We ran a mean-field microkinetic model on RPBE//rev-vdW-DF2 (worse than guessing on published processes) on ZrSi₂ by thermal ALD from ZrF₄ (first pulse), SiH₄ (second pulse) and H₂ (third pulse) on the Si-terminated ZrSi₂(021) surface (axes c < a < b) (doses: 10 Pa for 2 s then 100 Pa for 10 s then 100 Pa for 10 s, with 5 s purges) (remark: this model missed its lab check; some by-products' volatility is assumed; no growth of ZrSi2; that may be false, as this functional puts deposition too far uphill) and found that its net Si growth per cycle (100 °C) is 0.00 atoms/nm², its net Zr growth per cycle (100 °C) is 0.00 atoms/nm², its net Si growth per cycle (200 °C) is 0.00 atoms/nm², its net Zr growth per cycle (200 °C) is 0.00 atoms/nm², its net Si growth per cycle (300 °C) is 0.0056 atoms/nm² and its net Zr growth per cycle (300 °C) is 0.00 atoms/nm².
When thermal ALD of TiSi on Si-terminated TiSi(210) (axes b < c < a) from Ti(N(CH3)2)4, then SiH2Cl2 (doses: 10 Pa for 2 s then 100 Pa for 10 s, with 5 s purges) is calculated with a mean-field microkinetic model on rev-vdW-DF2 (worse than guessing on published processes) (remark: this model missed its lab check; growth from the precursor alone may be false; the model has no sink for the precursor's carbon, so any that stays limits growth; some by-products' volatility is assumed; saturation is unsure, as dense layers rebuild the surface; self-limited growth, off the film's composition, with solid C favoured; the precursor alone deposits more if its residues can form a compound; growth that counts as self-limited may still rise with the dose), the net Si growth per cycle (300 °C) is 1.1 atoms/nm² and the net Ti growth per cycle (300 °C) is 0.57 atoms/nm².